{"formula": "an O vacancy with added Se near the interface of amorphous SiO2 on amorphous InGaZnO4 (model 2)", "case": "0.5 Å into the amorphous InGaZnO4 from interface 1", "xc": "DFT (r2SCAN)", "remark": "one site in one model; a metastable level in HSE06; the glass itself may hold the carrier; the defect moves or rebonds away from this site; includes a wider rearrangement of the stack; the same calculation in HSE06 missed its lab check", "E_t − E_v (+2/+1), a-InGaZnO4 [eV]": 1.10}
{"formula": "O-site N near the a-Al2O3/a-InGaZnO4 interface", "case": "a-InGaZnO4 side, 2.7 Å from interface 2, local coordination 1 Ga + 2 In + 1 Zn", "xc": "hybrid DFT (HSE06)", "remark": "one site in one model; a metastable level; a nearby site is lower; a lower state of another sort isn't counted; includes a wider rearrangement of the stack; an unsure charge correction; this method missed its lab check", "E_t − E_v (+3/+2), a-InGaZnO4 [eV]": 1.49, "trap depth below the conduction band of amorphous InGaZnO4, +3/+2 transition [eV]": 1.13, "E_t − E_v (+3/+2), a-Al2O3 [eV]": 1.39, "trap depth below the conduction band of amorphous Al2O3, +3/+2 transition [eV]": 4.05}
{"formula": "interstitial O atom in the vicinity of the a-HfO2/a-InGaZnO4 interface", "case": "site 1.1 Å deep on the a-InGaZnO4 side of interface 1, coordination 1 Hf + 1 O + 1 Zn for q = +2, 2 In + 1 Zn for q = -2", "xc": "HISS", "remark": "one site in one model; includes a wider rearrangement of the stack; the defect moves or rebonds away from this site; not converged with the cell's size; the same calculation in HSE06 missed its lab check", "E_t − E_v (+2/-1), a-InGaZnO4 [eV]": 1.62, "E_t − E_v (-1/-2), a-InGaZnO4 [eV]": 2.38}